Simulation summary

PBE+D3 gives a neutral Cd vacancy (site 4 of 5) in Cd5Zn5S2Te8 [P1] (40-atom cell, from the pure elements) (remark: doubtful: it includes the strain energy of another functional's geometry) a formation energy of 1.91 eV.